Computed values

Within r2SCAN meta-GGA, Cs3AuPb4 (Pmmn) is found to have a crystallographic density Dx of 6.46 g/cc, a formation energy ΔEcp relative to the most competing phases of -34 meV atom⁻¹ and a cohesive energy (E_coh) of 2.49 eV per atom.